First-principles data

Compound  Symmetry  Case  Method  Density of states N(E) averaged over approximately EF ± 0.4 eV [states/eV per atom]
Sn3Rh4Sr2Sb  C222  substitutional Pb on the Sn site (PbSn) (5-fold site), substituted fraction x = 1/9  r²SCAN+SOC  0.531